DFT results

Formula  Space group  Case  Theory  Strain-induced change in total energy [meV atom⁻¹]  Applied uniaxial stress (σ > 0 for tension) [GPa]
trigonal Al<sub>2</sub>GaPAs<sub>2</sub>  #156  [0001] axis strained uniaxially by +1%  SevenNet-l3i5 (machine-learned potential)  0.779  1.112